DFT results

a-InGaZnO₄ (cooling rate 270 K/ps), O atom (neighbours Zn at 1.89 Å (which has 4 O), Zn at 1.94 Å (4 O), Zn at 2.12 Å (5 O), In at 2.14 Å (5 O)), quenched, defect-free, sample ID 4, 1 eV broadening applied, energy calibrant: measured ZnO peak by r²SCAN with a full core hole (remark: not checked against measurements; a learned potential made the glass) -> O K-edge σ_abs at peak 1 of 2 0.74 Mb, peak absorption cross section at the oxygen K edge (2nd peak out of 2) 0.95 Mb